Computed values

Within PBE0-D3(BJ)//ωB97X-D3(BJ), the gas-phase dissociative ionization e⁻ + BCl3(SMe2) → BCl3⁺ + Me2S + 2 e⁻ (remark: not checked against measurements) is found to have a thermochemical threshold E_th(0 K) of 11.98 eV.

Within DFT (r2SCAN), a Ga atom (neighbours O at 1.82, 1.83, 1.84 and 1.88 Å; nearest metal Ga at 3.03 Å; 3.05 Å from the defect) at interstitial H (charge 0; as H on metal; nearest metals Ga at 2.1 Å, Ga at 2.1 Å, Ga at 2.6 Å, Ga at 3.0 Å and Ga at 3.1 Å) in amorphous oxide of In and Ga in the atomic ratio 1:5 (remark: a learned potential made the glass; this form is never the stable one in HSE06) is found to have a s-projected atomic spin population (PAW sphere) of -0.001 electrons, a spin-up minus spin-down p occupancy of the atom's PAW sphere of -0.001 electrons and a d contribution to the atomic spin moment inside the PAW sphere of 0.001 electrons.

Ru (P63/mmc) (under a constant hydrostatic pressure of 4 GPa, in tension along [2-1-10], other stresses relaxed, stress and strain counted from the hydrostatic state) was studied in DFT (r2SCAN), where its lateral strain normal to both the tensile axis and [0001] at 13.8% elongation equals -3.9 % and its lateral strain normal to both the tensile axis and [0001] at 15% elongation equals -4.4 %.

single Zr atom on freestanding pristine monolayer PtS2 in the 1T phase (adsorbed state, relaxed) was studied in r2SCAN+rVV10, where its Bader charge of Zr equals 1.96 e, its Hirshfeld moment on Zr equals 0.00 μB, its total spin magnetic moment equals 0 μB, its shortest zirconium–sulfur distance equals 2.43 Å and its shortest zirconium–platinum distance equals 2.72 Å.

Within r2SCAN + harmonic transition-state theory, regular O site near the interface between amorphous InGaZnO4 and amorphous Al2O3 on top of it (6.4 Å into the amorphous InGaZnO4 from interface 1, total charge +1, reaction: among the atoms of O-H, a step that breaks In-O, Zn-O and O-H and forms Zn-O and O-H) (remark: one path at one site in one model; a more direct path may be much lower; only H's modes are counted, with one too many at the saddle; no tunnelling; not checked against measurements) is found to have a forward H/D kinetic isotope effect at 125 °C of 1.7, a forward H/D kinetic isotope effect at 400 °C of 1.4, a KIE (k_H/k_D) of the reverse reaction at 125 °C of 1.7 and a KIE (k_H/k_D) of the reverse reaction at 400 °C of 1.3.

Within transition-state theory on optB88-vdW//r2SCAN+rVV10, the reaction Ru(tmm)(CO)3 → C7H5O3Ru* + H* (by C-H scission; Ru(tmm)(CO)3 = tricarbonyl(trimethylenemethane)ruthenium) at a full inhibitor layer of aniline (bound by aniline → aniline*; 1.8 per nm²) on pristine Pt(111) (1.67 nm² surface unit cell, gas-phase pressure of 10 Pa) (remark: not checked against measurements; from a constrained structure, not a true saddle; no path to this product was searched; the inhibitors move aside, over an unknown barrier; the top may be a constrained point on the way into the layer; with estimated vibrations) is found to have a lg(r_net / s⁻¹) per site, competing pathways excluded, T = 150 °C of -2.8, a lg(r_net / s⁻¹) per site, competing pathways excluded, T = 250 °C of -2.6 and a lg(r_net / s⁻¹) per site, competing pathways excluded, T = 350 °C of -2.4.

Within DFT (PBEsol), a Co atom occupying an Al lattice site in α-Al2O3 (R-3c) (electrically neutral) is found to have a minimum principal value of the onsite force-constant tensor Φ_ii of the cobalt atom of 30.4 eV/Å², an on-site IFC of Co (intermediate axis) of 32.0 eV/Å² and a largest eigenvalue of the on-site force-constant matrix of Co of 32.0 eV/Å².

Within transition-state theory on CCSD(T)//PBE0-D3(BJ), the gas-phase reaction SiMe(OMe)3 + H2O → SiMe(OH)(OMe)2 + MeOH (remark: not checked against measurements; the barrier from the reactants' complex may be much higher) is found to have a log10 of the pseudo-first-order rate constant in s⁻¹ at 100 Pa of co-reactant and 200 °C of -10.1, a log10 of the pseudo-first-order rate constant in s⁻¹ at 100 Pa of co-reactant and 300 °C of -8.0 and a log10 of the pseudo-first-order rate constant in s⁻¹ at 100 Pa of co-reactant and 400 °C of -6.6.